Calculations on ZrNi$_{3}$ on top of AlN (000$\bar{1}$) with DFT-r2SCAN yield an interface energy of 1.94 J/m².
Calculations on Hf3Si2 on Ga2AsP(110) with DFT-r2SCAN yield an interface energy of 0.79 J/m².